When RbAg2As3Se6 [No. 14] is calculated with r2SCAN+rVV10, the mean Bader charge on rubidium atoms is 0.83 e, the mean Bader charge on silver atoms is 0.31 e, the mean Bader charge on arsenic atoms is 0.49 e and the mean Bader charge on selenium atoms is -0.49 e.
When KTlCl4 [No. 88] is calculated with GW (G0W0@r2SCAN), the calculated band gap is 5.00 eV.
When Ba3MgSi2 [No. 72] is calculated with HSE06, the calculated band gap is 0.45 eV.
We ran r²SCAN on LaBiCu2O2S2 [P4mm] and found that its average volume of lanthanum atoms by Bader partitioning is 18.6 Å³, its average volume of bismuth atoms by Bader partitioning is 18.9 Å³, its average volume of copper atoms by Bader partitioning is 12.5 Å³, its average volume of oxygen atoms by Bader partitioning is 12.5 Å³ and its average volume of sulfur atoms by Bader partitioning is 22.3 Å³.
We ran r²SCAN on Sc2In4O9 [No. 165] and found that its average volume of scandium atoms by Bader partitioning is 8.6 Å³, its average volume of indium atoms by Bader partitioning is 11.9 Å³ and its average volume of oxygen atoms by Bader partitioning is 13.5 Å³.
We ran r2SCAN+rVV10 on C17H20O [Cc] and found that its band gap pressure coefficient is -65.3 meV/GPa, its calculated volumetric deformation potential of the energy gap is 0.70 eV, its calculated rate of change of the minimum vertical gap with the natural logarithm of volume is 0.58 eV and its bulk modulus B is 10.7 GPa.
When NiWO4 (nickel tungsten oxide) [No. 14] is calculated with r2SCAN+U shifted to the HSE06 gap, the long-wavelength index of refraction is 2.45, the electronic contribution to the dielectric constant is 6.01, the refractive index n (λ = 589 nm) is 2.64, the long-wavelength Δn is 0.214, the 589 nm birefringence is 0.240 and the direct absorption onset at α = 1 μm⁻¹ is 2.45 eV.
We ran r²SCAN on BaPt2InSn [No. 11] and found that its ρ × λ (worst axis) is 27.3 ×10⁻¹⁶ Ω m².